Calculated properties

Calculations on Au substituting for Sc in CrB-type ScSi [Cmcm] (1 in 14) with HSE06 yield a D(E) averaged from about 0.4 eV below to about 0.4 eV above E_F of 0.373 states/eV per atom.
With OFR2, we obtain for a neutral Ge vacancy defect (8-fold site) in tetragonal SrMg4Ge3 [P4/mmm] (32-atom supercell, elemental reference states) (remark: doubtful: it includes the strain energy of another functional's geometry) a ΔE_f of 2.3 eV.
Calculations on a neutral In interstitial in rhombohedral In3Ga4As7 [R3] (28-atom supercell, elemental reference states) with r2SCAN+D3(BJ) (remark: doubtful: it includes the strain energy of another functional's geometry) yield a ΔE_f of 2.9 eV.
Calculations on the orthorhombic Y2Ni3(110) surface [Cmce] (8.8 Å thick layer) with HSE12s yield a calculated bandgap energy of 0.0 eV.